NiAs-type ScTe (P6$_{3}$/mmc) by PET-OMat-S (machine-learned potential) -> bulk modulus B$_{0}$ 65 GPa